First-principles data

With harmonic transition-state theory on r2SCAN+rVV10//rev-vdW-DF2, we obtain for the reaction Ni(tmeda)Cl* + Al(C2H5)3Cl* → Ni(tmeda)(C2H5)Cl* + Al(C2H5)2Cl* on Al-terminated NiAl(100) (tmeda: tetramethylethylenediamine) (remark: the same calculation in rev-vdW-DF2 missed its lab check on barriers; close to its periodic image, so may depend on the cell's size; a much lower path may exist; only an estimate, as no saddle converged; further bonds break past the saddle) a base-10 logarithm of the per-site forward rate constant in s⁻¹ at 200 °C and unit coverages of -18.1, a base-10 logarithm of the per-site forward rate constant in s⁻¹ at 300 °C and unit coverages of -13.1 and a base-10 logarithm of the per-site forward rate constant in s⁻¹ at 400 °C and unit coverages of -9.5.
With harmonic transition-state theory on r2SCAN+rVV10//rev-vdW-DF2, we obtain for the reaction Rh(hfac)(CO)2* → Rh(CO)2* + hfac* on Rh(111) precovered with 7.6 O per nm² (1.57 nm² cell, hfac: hexafluoroacetylacetonate) (remark: the same calculation in rev-vdW-DF2 missed its lab check on clean surfaces' barriers; the layer rearranges into a higher form than its reference, and a lower one may exist; the layer has a lower arrangement that the search missed; the barrier may be too high, as the path starts above the reactants' lowest state; the search may have missed a lower arrangement of the layer; the slab's lower magnetic state isn't used; may be too fast, as any rise to the separated fragments isn't counted) a log₁₀ of the forward rate constant k_f (s⁻¹) at 200 °C of -13.3, a log₁₀ of the forward rate constant k_f (s⁻¹) at 300 °C of -8.7 and a log₁₀ of the forward rate constant k_f (s⁻¹) at 400 °C of -5.4.
Calculations on the cleavage of adsorbed IrO(hfac) into surface-bound IrO and hexafluoroacetylacetonate fragments on Ir(100) (hfac: hexafluoroacetylacetonate) with harmonic transition-state theory on optB88-vdW//rev-vdW-DF2 (remark: the same calculation in rev-vdW-DF2 missed its lab check on barriers; the saddle is mainly another motion than the bond's breaking) yield a log₁₀ of the forward rate constant k_f (s⁻¹) at 200 °C of 8.6, a log₁₀ of the forward rate constant k_f (s⁻¹) at 300 °C of 9.4, a log₁₀ of the forward rate constant k_f (s⁻¹) at 400 °C of 9.9 and a log10 of the site-normalized backward rate constant in s⁻¹ at unit coverages, 300 °C of -0.6.
Calculations on the reaction Ru(PhEt)(chd)* → Ru(PhEt)* + chd* on Ru(10-11) (PhEt: ethylbenzene, chd: 1,3-cyclohexadiene) with harmonic transition-state theory on rev-vdW-DF2 (remark: this method missed its lab check on barriers; an adsorbed state has a lower form, perhaps behind a barrier; only an estimate, as no saddle converged) yield a log₁₀ of the forward rate constant k_f (s⁻¹) at 200 °C of -11.6, a log₁₀ of the forward rate constant k_f (s⁻¹) at 300 °C of -7.1 and a log₁₀ of the forward rate constant k_f (s⁻¹) at 400 °C of -3.9.